Computed values

Within rVV10, In5P2As3 (space group R3m) (remark: doubtful: it includes the strain energy of another functional's geometry) is found to have a formation energy from the elements of -0.19 eV per atom.